We ran PBEsol on tetragonal Zr2GeSb3 (No. 115) and found that its lowest zone-center optical phonon frequency (negative if imaginary) is 72.09 cm⁻¹.
We ran GAM on tetragonal ZnPd2In (No. 123) and found that its lowest zone-center optical phonon frequency (negative if imaginary) is 116.6 cm⁻¹.
We ran PET-OMat-S (machine-learned potential) on tetragonal Mo3Cr2C2N3 (No. 107) and found that its lowest zone-center optical phonon frequency (negative if imaginary) is -99.79 cm⁻¹.
We ran PBEsol+D3 on tetragonal LiLa2AuO2Se2 (No. 115) and found that its lowest zone-center optical phonon frequency (negative if imaginary) is 40.17 cm⁻¹.
When YAuTe2 (R-3m) is calculated with PET-MAD-S 1.6 (machine-learned potential), the lowest zone-center optical phonon frequency (negative if imaginary) is -27.42 cm⁻¹.
When CrV2NbN4 (R3m) is calculated with MACE-MPA-0 (machine-learned potential), the lowest zone-center optical phonon frequency (negative if imaginary) is 39.55 cm⁻¹.
We ran MACE-MPA-0 (machine-learned potential) on trigonal CaCdZn2O4 (No. 156) and found that its lowest zone-center optical phonon frequency (negative if imaginary) is 36.99 cm⁻¹.
When Ge3SnSe2Te2 (P4/mmm) is calculated with PET-OMAD-S (machine-learned potential), the lowest zone-center optical phonon frequency (negative if imaginary) is -112.2 cm⁻¹.
We ran EAM (force field) on L12 TiAl3 (No. 221) (-1% uniaxial strain along [110]) and found that its lowest zone-center optical phonon frequency (negative if imaginary) is 228.4 cm⁻¹.
When orthorhombic C2H3P (No. 36) (at 3 GPa) is calculated with vdW-DF3-opt2, the lowest zone-center optical phonon frequency (negative if imaginary) is 103.9 cm⁻¹.
When tetragonal Ag4Si3 (No. 107) is calculated with MACE-MPA-0 (machine-learned potential), the lowest zone-center optical phonon frequency (negative if imaginary) is -49.11 cm⁻¹.
When W2CoNi4Cu (P4/mmm) is calculated with SevenNet-0 (machine-learned potential), the lowest zone-center optical phonon frequency (negative if imaginary) is 100.6 cm⁻¹.
When cubic LiMnAu2 (No. 225) is calculated with SevenNet-l3i5 (machine-learned potential), the lowest zone-center optical phonon frequency (negative if imaginary) is 75.53 cm⁻¹.
We ran PET-OMat-S (machine-learned potential) on tetragonal Pb6CdSe7 (No. 139) and found that its lowest zone-center optical phonon frequency (negative if imaginary) is -54.66 cm⁻¹.
We ran MACE-MPA-0 (machine-learned potential) on orthorhombic MgLaScO4 (No. 39) and found that its lowest zone-center optical phonon frequency (negative if imaginary) is -189.2 cm⁻¹.
When Ta4CoFe3 (P4/mmm) is calculated with PBEsol, the lowest zone-center optical phonon frequency (negative if imaginary) is 99.24 cm⁻¹.